{"formula": "Mg6Tl2N", "sg": "No. 225", "xc": "DFT-r2SCAN", "DOS within ~0.2 eV of EF [states/eV per atom]": 0.410}
{"formula": "TiPd2", "sg": "No. 139", "xc": "LAK", "DOS within ~0.2 eV of EF [states/eV per atom]": 0.642, "mean carrier speed at the Fermi energy [10⁵ m/s]": 3.090}
{"formula": "Co3PtGeSi3", "sg": "No. 146", "xc": "DFT-HSE06", "DOS within ~0.2 eV of EF [states/eV per atom]": 0.330}
{"formula": "MgYNi2P2", "sg": "No. 164", "xc": "r2SCAN+rVV10", "DOS within ~0.2 eV of EF [states/eV per atom]": 0.382}
{"formula": "TaV2MoP4", "sg": "No. 25", "xc": "DFT (LDA)", "DOS within ~0.2 eV of EF [states/eV per atom]": 0.418}
{"formula": "SnN", "sg": "No. 189", "xc": "DFT (LDA)", "DOS within ~0.2 eV of EF [states/eV per atom]": 0.143}
{"formula": "V8Rh", "sg": "No. 139", "case": "-1.2% strain applied along the [001] axis", "xc": "DFT-PBEsol", "DOS within ~0.2 eV of EF [states/eV per atom]": 1.133, "strain energy per atom [meV atom⁻¹]": 1.340, "applied uniaxial stress (σ > 0 for tension) [GPa]": -2.449}
{"formula": "WTiGe2", "sg": "No. 187", "xc": "DFT-PBEsol", "DOS within ~0.2 eV of EF [states/eV per atom]": 0.506, "mean carrier speed at the Fermi energy [10⁵ m/s]": 4.379, "G_Hill [GPa]": 82.01, "isotropic Young's modulus in the Voigt–Reuss–Hill (VRH) scheme [GPa]": 211.8, "elastic tensor component C11 [GPa]": 229.6, "elastic tensor component C12 [GPa]": 111.3}
{"formula": "ZrPd2Mg", "sg": "No. 225", "xc": "HSE12", "DOS within ~0.2 eV of EF [states/eV per atom]": 0.489}
{"formula": "dialuminum tritelluride (Al2Te3)", "sg": "No. 166", "xc": "AM05+SOC", "DOS within ~0.2 eV of EF [states/eV per atom]": 0.281}
{"formula": "BeSn4SSe4", "sg": "No. 160", "case": "lattice fixed to that of BeZn4SSe4", "xc": "r2SCAN+SOC", "DOS within ~0.2 eV of EF [states/eV per atom]": 0.374}
{"formula": "Sc4As3Se", "sg": "Cmmm", "xc": "DFT-r2SCAN", "DOS within ~0.2 eV of EF [states/eV per atom]": 0.240}
{"formula": "MgScPt", "sg": "No. 107", "xc": "DFT-PBEsol", "DOS within ~0.2 eV of EF [states/eV per atom]": 0.345, "mean carrier speed at the Fermi energy [10⁵ m/s]": 5.036, "G_Hill [GPa]": 36.82, "isotropic Young's modulus in the Voigt–Reuss–Hill (VRH) scheme [GPa]": 96.73, "elastic tensor component C11 [GPa]": 132.4, "elastic tensor component C12 [GPa]": 93.88}
{"formula": "Ba4PtP", "sg": "No. 10", "case": "(010) plane strained biaxially by -1%", "xc": "DFT-PBEsol", "DOS within ~0.2 eV of EF [states/eV per atom]": 0.677, "strain energy per atom [meV atom⁻¹]": 0.801, "mean in-plane normal stress in the tension-positive convention [GPa]": -0.292}
{"formula": "CaPt3Al2", "sg": "No. 191", "xc": "WC", "DOS within ~0.2 eV of EF [states/eV per atom]": 0.258}
{"formula": "Y3ZrN4", "sg": "No. 65", "xc": "r2SCAN+rVV10", "DOS within ~0.2 eV of EF [states/eV per atom]": 0.142}
{"formula": "Hf2PtSe6", "sg": "No. 164", "case": "lattice fixed to that of Hf2PtS6", "xc": "DFT (LDA)", "DOS within ~0.2 eV of EF [states/eV per atom]": 0.165}
{"formula": "BaLaPd2P2", "sg": "No. 164", "case": "at a pressure of 1.5 GPa", "xc": "r2SCAN+SOC", "DOS within ~0.2 eV of EF [states/eV per atom]": 0.246}
{"formula": "In2AlNSb2", "sg": "No. 119", "xc": "DFT-r2SCAN", "DOS within ~0.2 eV of EF [states/eV per atom]": 0.184}
{"formula": "DyIrSi3", "sg": "I4mm", "xc": "PBEsol+U", "DOS within ~0.2 eV of EF [states/eV per atom]": 0.287, "spin polarization near the Fermi level [%]": -2.52, "largest single-site spin moment (m_max) [μ_B]": 4.938, "expt.": "ordered moment 8.7 μB (for Dy, average moment, incommensurate modulated structure, 161Dy Mossbauer)"}
{"formula": "Ti6ZnTe2", "sg": "No. 189", "xc": "SCAN", "remark": "doubtful: the average over energy may be far from the value at the Fermi level itself, and can even change the other way", "DOS within ~0.2 eV of EF [states/eV per atom]": 0.695}
{"formula": "Sr2Ir2AlSi", "sg": "No. 99", "xc": "DFT (LDA)", "DOS within ~0.2 eV of EF [states/eV per atom]": 0.481}
{"formula": "cubic zirconium trialuminide", "case": "at a pressure of 6 GPa", "xc": "DFT-r2SCAN", "DOS within ~0.2 eV of EF [states/eV per atom]": 0.415, "mean carrier speed at the Fermi energy [10⁵ m/s]": 7.656}
{"formula": "Ga2B2N2SbAs", "sg": "No. 8", "xc": "vdW-DF-cx", "DOS within ~0.2 eV of EF [states/eV per atom]": 0.085}
{"formula": "MgHfAg4", "sg": "No. 65", "case": "at a pressure of 6 GPa", "xc": "r2SCAN+SOC", "DOS within ~0.2 eV of EF [states/eV per atom]": 0.360}
{"formula": "La2PtAu", "sg": "No. 38", "xc": "DFT-HSE06", "DOS within ~0.2 eV of EF [states/eV per atom]": 0.698, "mean carrier speed at the Fermi energy [10⁵ m/s]": 5.060}
{"formula": "TaSi2C3", "sg": "No. 156", "case": "-1% strain applied along the [0001] axis", "xc": "N12", "DOS within ~0.2 eV of EF [states/eV per atom]": 0.391, "strain energy per atom [meV atom⁻¹]": 1.452, "applied uniaxial stress (σ > 0 for tension) [GPa]": -4.122}
{"formula": "TiCuAl4", "sg": "No. 65", "xc": "DFT-HSE06", "DOS within ~0.2 eV of EF [states/eV per atom]": 0.324}
{"formula": "AuAg2In", "sg": "No. 119", "xc": "LAK", "DOS within ~0.2 eV of EF [states/eV per atom]": 0.267, "mean carrier speed at the Fermi energy [10⁵ m/s]": 13.79}
{"formula": "La4AsPCl4", "sg": "No. 12", "xc": "rev-vdW-DF2", "DOS within ~0.2 eV of EF [states/eV per atom]": 0.316}
{"formula": "δ-NbNi3", "case": "under uniaxial strain of +2% in the [010] direction, other dimensions fixed", "xc": "v2-sregTM", "DOS within ~0.2 eV of EF [states/eV per atom]": 0.680}
{"formula": "Cu3Au-type PtNi3", "case": "(001) plane strained biaxially by +1%", "xc": "DFT-PBEsol", "DOS within ~0.2 eV of EF [states/eV per atom]": 1.613, "mean carrier speed at the Fermi energy [10⁵ m/s]": 2.573, "spin polarization near the Fermi level [%]": -63.48, "largest single-site spin moment (m_max) [μ_B]": 0.727, "strain energy per atom [meV atom⁻¹]": 2.119, "mean in-plane normal stress in the tension-positive convention [GPa]": 2.813}